DFT results

At the HSE06 level, wurtzite-type Ga0.75Sc0.25N with yttrium substituted on 8.33% of the cation sites (stress-free, one quasi-random Ga32Sc12Y4N48 cell, single domain) (remark: not checked against measurements) shows a piezoelectric stress constant e33 of 1.87 C m⁻², a piezoelectric stress constant e31 of -0.54 C m⁻², a piezoelectric stress constant e15 of -0.27 C m⁻² and an effective thin-film piezoelectric coefficient e31,f of -1.52 C m⁻². According to r²SCAN with semicore states, an O atom (bonded to 4 In at 2.10 to 2.43 Å) in amorphous In-Ga oxide (In:Ga = 2:1) (defect-free, quenched sample 1) (remark: such values missed their lab check; a learned potential made the glass) has a ¹⁷O NMR quadrupolar coupling parameter C_Q of 2.54 MHz. At the LAK on r²SCAN geometries level, a Zn atom (bonded to 4 O; 3.85 Å from the defect) at an O vacancy holding one H (charge +1; as H on metal; the missing O was bonded to 1 In and 3 Zn; nearest metals Zn at 1.6 Å, Zn at 2.3 Å, In at 2.3 Å, Zn at 2.9 Å and Zn at 3.6 Å) in non-crystalline In-Zn oxide of metal composition In:Zn = 1:2 (remark: such values missed their lab check; a learned potential made the glass; includes a lasting rearrangement of the glass; the sign means little, as η is near 1) shows an electric quadrupole interaction constant C_Q(⁶⁷Zn) of 18.1 MHz. According to r²SCAN+rVV10, the reaction P (adatom) + As (top layer) → P (top layer) + As (adatom) (incorporation of an adatom) on clean GaAs (110) facet (1.35 nm² cell) has a mean P–host bond length (P as an adatom) of 2.29 Å and an average P–host bond length for P in the top layer of 2.34 Å. According to ωB97M-V//ωB97X-D3(BJ), gaseous Ir(O)H2⁻ (singlet, anion of: dihydridooxoiridium) has a singlet–triplet electronic energy gap (ET − ES) of 0.24 eV. According to B2GP-PLYP-D3(BJ)//ωB97X-D3(BJ), the gas-phase dissociative ionization e⁻ + HfCl3(NHtBu) → HfCl2(NHtBu) + Cl⁺ + 2 e⁻ (remark: not checked against measurements) has a thermochemical threshold at 0 K of 18.25 eV. According to PBE0-D3(BJ)//ωB97X-D3(BJ), gaseous Ru(dmae) (name: (2-dimethylaminoethoxo)ruthenium) (remark: not checked against measurements; not a one-electron transition, so may not be a spectrum's first strong band) has a vertical photodetachment energy of the anion of 0.62 eV. According to HSE06-D3(BJ)//r²SCAN+rVV10, the reaction [C6H4N3]* + MoO2Cl2 → Cl* + [C6H4N3]MoO2Cl at a full inhibitor layer of benzotriazole (bound by benzotriazole + OH* → C6H4N3* + H2O; 3.6 per nm²) on amorphous Al2O3 surface bearing 7.2 OH groups per nm² (1.11 nm² cell) (remark: not checked against measurements; from a constrained structure, not a true saddle; one patch of a glass that a learned potential made; the slab has a lower form; the top may be a constrained point on the way into the layer) has a transition-state level, with the zero of energy at the separated reactants of 1.50 eV and an ETS − EIS, with the adsorbed state as initial state (IS) of 2.10 eV. According to r²SCAN+rVV10 with HSE06 band edges, Ru_Ga in GaSb (remark: a charge may not be stable) has a minimum stable charge q_min of -1 e. At the HSE06-D3(BJ)//r²SCAN+rVV10 with a ωB97M-V cluster correction level, the etch step (*O)Si(OH)3 + H2O(g) → *OH + Si(OH)4(g) (H2O breaking the last Si-O back bond, with a neighbouring group of the surface as the proton's relay; once the site has reacted with 1 H2O) on α-quartz SiO2(0001) with a geminal silanol density of 9.7 nm⁻² (1.44 nm² cell) (remark: not checked against measurements) shows an energy change on adsorption of the intact reactant (negative if bound) of -0.60 eV, a relative energy of the separated products (separated reactants = 0) of 0.84 eV, a reaction energy before product desorption (relative to isolated reactants) of -0.18 eV and an E_des of the gaseous product of 1.03 eV. At the r²SCAN ΔSCF on HSE06 geometries level, a Si atom (bonded to 1 H at 1.48 Å, 1 O at 1.75 Å and 2 Si at 2.29 to 2.33 Å; bonded to the added H; 1.8 Å into the Si from the interface) at a regular Si-Si bond with added H (charge +1; 1.1 Å into the Si from the interface) in a stack of (001)Si/SiO2 structure (model no. 3) (remark: atoms' shifts narrowly missed their lab check; one small model of the interface; the named bond stays whole, and another breaks; the frozen core made Si's shifts 12% too large in test molecules) shows a XPS binding-energy shift of Si 2p from the same atom's defect-free value of 0.87 eV. According to PBE0-D3(BJ), gaseous TaI4 has a Ta-I bond distance, center to ligand of 2.613 Å, an IAO charge on the central Ta of 0.71 e and a QTAIM charge on the central Ta of 1.71 e. According to LAK on r²SCAN geometries, an O atom (bonded to 2 Ga and 1 Zn; 2.49 Å from the defect) at interstitial H (charge -1; as a hydroxyl; nearest metals Ga at 2.4 Å, Zn at 2.5 Å, Zn at 2.5 Å, Zn at 2.9 Å and Ga at 3.1 Å) in amorphous InGaZnO4 of low density (5.53 g/cm³) (remark: such values missed their lab check; a learned potential made the glass; it may ionize in a larger cell; metals trap two of the electrons, and in HSE06 such forms are almost never as stable as charge +1; includes a lasting rearrangement of the glass) has a ¹⁷O NMR quadrupolar coupling parameter C_Q of 5.07 MHz. At the r²SCAN level, an O atom (bonded to 3 Ga at 1.84 to 2.08 Å) in non-crystalline In-Ga oxide of metal composition In:Ga = 1:2 (defect-free, quenched sample 2) (remark: such values missed their lab check; a learned potential made the glass) shows a ¹⁷O NMR quadrupolar coupling parameter C_Q of 5.63 MHz and a quadrupole asymmetry parameter η of 0.66. At the PBE0-D3(BJ) level, the gas-phase reaction ZrH4 + H2S → ZrH3(SH) + H2 (remark: not checked against measurements; the reactants first form a complex; the barrier from the reactants' complex may be much higher) shows a ΔH‡ (298 K), one step, relative to separated reactants of -37.9 kJ mol⁻¹ and an entropy of the transition state relative to the separated reactants at 298 K and 1 bar, single step of -112 J/(mol K). At the ωB97M-V//ωB97X-D3(BJ) level, gaseous CH3N(CH2)NH2 (remark: not checked against measurements) shows an adiabatic ionization potential of 5.60 eV. According to LDA on r²SCAN+rVV10 geometries, a substrate-free Hf0.5Zr0.5O2 film with a thickness of 8 cation layers, cut parallel to the (110) plane of the polar Pca21 crystal (polar axis c, Hf and Zr in alternate planes, with 1 × (3 O replaced by 2 N) on each face per 37 Å² cell) (remark: not checked against measurements) has an E_surf (mean of both faces, relative to the crystal and free NH3 and H2O at 0 K) of 3.76 J m⁻², an E_form referenced to monoclinic P21/c bulk and free molecular NH3 and H2O at 0 K of 1122.9 meV per cation, a parent-crystal ΔE vs. bulk monoclinic (P21/c) of 43.9 meV per cation, a formation energy from the clean slab per 2 N substituted for 3 O (NH3 consumed, H2O released, negative if exothermic) of 4.533 eV and an absolute electrostatic potential energy difference between the vacuum regions on either side of the slab of 0.29 eV. At the ωB97M(2)//PBE0-D3(BJ) level, the gas-phase reaction P(OEt)3 + NH3 → P(NH2)(OEt)2 + EtOH (remark: not checked against measurements; the barrier from the reactants' complex may be much higher) shows a ΔH‡ (298 K), one step, relative to separated reactants of 209.5 kJ mol⁻¹. At the scalar-relativistic Hartree-Fock level, an isolated pair of neutral H and Ca atoms (lowest electronic state found, head-on collision, by centre-of-mass energy) (remark: not checked against measurements) shows a minimum interatomic separation R_min in a collision at 1000 eV of 0.1344 Å and a minimum interatomic separation R_min in a collision at 3000 eV of 0.0637 Å. At the scalar-relativistic r²SCAN level, a pair of neutral Mg and Xe atoms in vacuum (lowest electronic state found, the interaction energy over the bare nuclei's repulsion) (remark: not checked against measurements) shows a screening function Φ(R = 3 Å) of 0.000138, a screening function Φ(R = 3.25 Å) of 8.23e-05, a screening function Φ(R = 3.5 Å) of 4.68e-05, a screening function Φ(R = 3.75 Å) of 2.43e-05 and a screening function Φ(R = 4 Å) of 1.1e-05. According to r²SCAN+rVV10, hexafluorobutadiene adsorbed on bare Si0.5Ge0.5(100), with buckled dimers (p(2×2)) (coverage 0.82 per nm², intact) (remark: this method missed its lab check; one random arrangement of the alloy) has an Ead (negative values indicate attraction to the surface) of -2.62 eV. According to HSE06 on r²SCAN geometries, the 24 Zn atoms in amorphous indium gallium zinc oxide with an atomic ratio of In:Ga:Zn = 4:2:3 (defect-free, quenched sample 4) (remark: such values missed their lab check; a learned potential made the glass) has an absolute zinc-67 quadrupolar coupling C_Q averaged over all zinc atoms of 23.3 MHz, a mean zinc-67 quadrupolar coupling magnitude C_Q for the 20 atoms with 4 oxygen nearest neighbours of 24.5 MHz and a mean zinc-67 quadrupolar coupling magnitude C_Q for the 4 atoms with 5 oxygen nearest neighbours of 17.3 MHz. At the r²SCAN+rVV10//rev-vdW-DF2 level, Cu3N (space group Pm-3m) (remark: not checked against measurements) shows a heat of formation at 298 K from solid copper and N2 gas at 1 bar, with harmonic phonons of 0.242 eV atom⁻¹. According to r²SCAN ΔSCF on r²SCAN+rVV10 geometries, a Zr atom (in C2H7NOZr; bonded to O and N, and to 3 O of the surface) of the adsorbed product of the step (O)2Zr(NMe2)2* + H2O → (O)2Zr(NMe2)(OH)* + HNMe2 (earlier: Zr(NMe2)4 binds at O-H and loses NMe2 as HNMe2, then the grafted group loses NMe2 as HNMe2 to another O-H) on hydroxylated m-ZrO2(-111) at a bridging OH coverage of 4.5 nm⁻² (coverage 0.75 per nm²) (remark: its lab check passed, but had no case like this; its calibration, in a metal, may not carry over; the product may have lower forms; less sure for a transition metal in a compound) has a Zr 3d5/2 binding energy (referenced to the vacuum level of the adsorbate-free surface, calibrated to one measured line) of 185.76 eV. According to r²SCAN, the F_O-H_i complex in bromellite (BeO) (in its lowest form at each charge) (remark: not checked against measurements) has a relaxation volume ΔV_rel of the 0 charge state of 7.9 Å³, a slope of the defect formation energy versus biaxial strain in the (001) plane (tensile positive) for charge state 0 of -168 meV/%, a dE_f/dε for uniaxial stress ∥ [100] (ε > 0 in tension, q = 0, min. over orientations) of -85 meV/% and a dE_f/dε for uniaxial stress ∥ [100] (ε > 0 in tension, q = 0, max. over orientations) of -19 meV/%. At the r²SCAN+rVV10 level, polar orthorhombic ZrO2 whose cation sites are 6.25% Al and 6.25% Ga, with 3.12% of the O sites vacant to compensate (stress-free, one quasi-random Zr28Al2Ga2O62 cell, lowest unconstrained path found for polarization reversal in 32 formula units) (remark: the polar phase is strongly distorted; the saddle is unconfirmed) shows a transition-state volume per cation of 33.12 Å³ and a calculated band-gap energy (at the transition state) of 4.03 eV. At the r²SCAN ΔSCF on r²SCAN+rVV10 geometries level, a C atom (bonded to 3 H and N; one of 2 alike) of intact adsorbed 1,3-dimethylimidazol-2-ylidene on bare Mo(110) (coverage 0.89 per nm²) (remark: not checked against measurements) shows a core-level C 1s binding-energy shift (relative to C bonded to 3 H and N in gaseous IMe, after adding the adsorbate-free surface's work function) of -1.02 eV, an initial-state part of the C 1s shift (relative to C bonded to 3 H and N in gaseous IMe, after adding the adsorbate-free surface's work function) of 1.41 eV and a final-state (screening) part of the C 1s shift (relative to C bonded to 3 H and N in gaseous IMe, after adding the adsorbate-free surface's work function) of -2.43 eV. At the harmonic transition-state theory on rev-vdW-DF2 level, RuSi(110) (CsCl type, Ru/Si-terminated): cyclo[CH(SiI)CHCHCHCH]* → cyclo[CH(Si)CHCHCHCH]* + I* (remark: this method missed its lab check on barriers; close to its periodic image, so may depend on the cell's size; the barrier may be far too high, as the path may not begin at the reactant's lowest pose; DFT didn't follow the whole path) shows a log10 of the forward rate constant in s⁻¹ at 200 °C of 8.4, a log10 of the forward rate constant in s⁻¹ at 300 °C of 9.1, a log10 of the forward rate constant in s⁻¹ at 400 °C of 9.6 and a base-10 logarithm of the per-site reverse rate constant in s⁻¹ at 300 °C and unit coverages of 9.3. According to LDA, (Mg, Ta) co-doped layered hexagonal AlN with 16.7% Mg and 8.33% Ta on the cation sites, layers held flat (clamped to the wurtzite phase's (0001) plane at 0% biaxial strain, one quasi-random Al36Mg8Ta4N48 cell) (remark: the same calculation in HSE06 missed its lab check) has a calculated band-gap energy (counting any defect levels) of 0.43 eV. At the ωB97M-V//PBE0-D3(BJ) level, the gas-phase reaction Ta(NMe2)5 + H2O → Ta(NMe2)4(OH) + HNMe2 (remark: not checked against measurements; the reactants first form a complex; the barrier from the reactants' complex may be much higher) shows a ΔH‡ (298 K), one step, relative to separated reactants of -12.3 kJ mol⁻¹, a one-step Gibbs activation energy at 298 K and 1 bar with respect to the free reactants of 37 kJ mol⁻¹, a one-step Gibbs activation energy at 500 K and 1 bar with respect to the free reactants of 71 kJ mol⁻¹ and a one-step Gibbs activation energy at 700 K and 1 bar with respect to the free reactants of 104 kJ mol⁻¹. According to rev-vdW-DF2, cyclo-CH2CHCHCHCHCH_ads at the Cu(111) surface has a d_min(C–Cu), adsorbate C to surface Cu of 2.16 Å and a largest C-C bond length inside the adsorbate of 1.51 Å. According to transition-state theory on CCSD(T)//PBE0-D3(BJ), the gas-phase reaction GeMe3(NHiPr) → GeHMe3 + HN=CMe2 (remark: not checked against measurements) has a log10[k∞(200 °C)/s⁻¹] of -20.5, a log10[k∞(300 °C)/s⁻¹] of -14.6 and a log10[k∞(400 °C)/s⁻¹] of -10.5.